First-principles data

crystal, space group, case, method, E_vac − E_CBM [eV]
Pb5S4Se, R-3m, "(11-20) surface, film thickness 6.4 Å", BLYP, 4.0
NaMgF3, Pnma, "(001) surface, 5.3 Å film", HSE06@PBE, 1.7
SnGeSiN4, P21/m, "(010) surface, film thickness 4.7 Å", DFT (r2SCAN), 5.6
LaZnSbO, P4/nmm, "(100) surface, film thickness 6.4 Å", DFT-PBE, 2.7